Simulation summary

| Formula | Space group | System | Method | Remark | Result |
|---|---|---|---|---|---|
| In4NP2As | R3m | at 4 GPa | r²SCAN | - | volume strain εV -4.869 % |
| Al5As2P2Sb | No. 160 | at 1.5 GPa | r²SCAN | - | lattice parameter along the a axis 3.998 angstrom; c 49.13 angstrom; calculated density 3.431 g/cm³; ⟨dNN⟩ 2.416 angstrom; min. As–1NN distance 2.443 angstrom; longest As bond length in the first coordination shell 2.447 angstrom |
| Cd3GeI8 | No. 166 | - | LDA | doubtful: it includes the strain energy of another functional's geometry | E_f -0.8 eV per atom |
| As2In4NP | No. 38 | - | HISS | - | mean atomic volume 24 Å3/atom |
| AlCZr3 | No. 221 | - | HISS | without LO-TO splitting | ω_max(Γ) 616 cm⁻¹ |
| Ga2TaNbO8 | Cm | - | RS-DDH | - | theoretical band-gap energy 6.0 eV |
| Li2ScTlS2Se2 | P1 | -1.5% uniaxial strain along [010] | HSE06 | - | mean atomic volume 25 Å3/atom |
| ordered Sn0.125Ge0.75Si0.125 | No. 156 | - | optB88-vdW | - | E_f 0.1 eV per atom |
| Al3CuNi2 | No. 65 | - | r²SCAN+rVV10 | - | mean atomic volume 12 Å3/atom |
| AuCu4 | No. 87 | - | r²SCAN | without LO-TO splitting | ω_max(Γ) 209 cm⁻¹ |
| AuIn4Pd | No. 123 | - | r²SCAN | - | mean atomic volume 23 Å3/atom |
| Cu2GaS4Sc | No. 121 | - | r²SCAN | - | calculated density 3.904 g/cm³; ⟨dNN⟩ 2.314 angstrom; lattice parameter along the a axis 5.493 angstrom; c 10.43 angstrom; Sc-site bond length averaged over the 4 nearest neighbours 2.465 angstrom |
| Hf3Pd2Si4Ta | No. 8 | - | HSE06 | - | theoretical band-gap energy 0.0 eV |
| Rb2HfCl6 | R-3 | - | DSH | - | theoretical lowest direct bandgap 7.396 eV |
| Hf2SnTiO8 | Cmm2 | - | r²SCAN | - | E_f -3.1 eV per atom |
| NiAs-type titanium arsenide | - | +1.5% [11-20]/[1-100] shear strain | HSE12s | - | theoretical band-gap energy 0.0 eV |
| CdIn3Sr2 | No. 8 | - | r²SCAN | - | calculated density 5.927 g/cm³; ⟨dNN⟩ 3.105 angstrom; lattice parameter along the a axis 11.86 angstrom; lattice parameter b 5.044 angstrom; c 8.139 angstrom; β (conventional cell) 133.3 degrees |
| Be3Fe | No. 123 | uniaxial strain ∥ [110]: +1.6%, transverse dimensions constant | r²SCAN+SOC | not the ground state | near-Fermi-level density of states (DOS, window half-width ≈ 0.4 eV) 0.394 states/eV per atom; highest spin magnetic moment among all atomic sites 1.636 μB; magnitude of the largest atomic orbital magnetic moment 0.027 μB |
| Ag3CaGe | No. 99 | - | r²SCAN | - | out-of-plane (c-axis) ρλ product 14.09 10⁻¹⁶ Ω m² |
| Y2SiS | R-3m | - | PET-OMAD-S (machine-learned potential) | - | lowest optical phonon frequency at Γ (imaginary shown as negative) 139.2 cm⁻¹ |
| AgCa2In | No. 123 | - | PET-OMat-S (machine-learned potential) | - | elastic constant C44 26.34 GPa; ν (Hill average) 0.294; polycrystalline longitudinal sound velocity 3.518 km/s; S-wave velocity of the polycrystalline material 1.901 km/s; θD from elastic constants 209.9 K |
| CsSe3Si | No. 2 | - | PBEsol | - | E_f -0.7 eV per atom |
| BrHgIn | No. 216 | - | PBEsol | - | ν (Hill average) 0.464 |
| Ti3PtSe8 | P-3m1 | on the lattice of Hf3PtSe8 | LDA | - | near-Fermi-level density of states (DOS, window half-width ≈ 0.4 eV) 0.497 states/eV per atom |